First-principles data

Compound	Space group	Theory	Remark	ΔE_mix vs. F-43m CdS and F-43m CdO [meV per atom]
cubic Cd4S3O	P-43m	DFT-HSE06	doubtful: it includes the strain energy of another functional's geometry	44.54
Cd2SO	P-4m2	DFT-PBEsol	doubtful: the cell and its end members may not have kept one structure	52.61
Cd4SO3	P-43m	DFT-HSE06	doubtful: it includes the strain energy of another functional's geometry	50.94